3-fold coordinated VO with a neighboring Sr atom in HfO2 for Δμ(O) = −3.9 eV; VASP (PBEsol, Makov-Payne) (remark: Fermi level 2 eV below the conduction edge); defect formation energy (DFE) 2.56 eV